DFT results

* Ba2Ga2SiO7 (P2_1): r²SCAN electronic permittivity 3.09, ionic permittivity 5.46, refractive index 1.76, birefringence 0.005, reflectance below the gap 0.076, electronic polarisability 18.2 Å³ per formula unit